Computed values

The point defect W(Ga) in cubic Ga7AlAs8 (F-43m) (an ordered alloy, on the 4a site with 4 As neighbours at a mean 2.46 Å) was studied in DFT (r2SCAN), where its Bader charge of the W atom (defect charge +1) equals 0.98 e and its Bader charge of the W atom (defect charge -1) equals 0.76 e.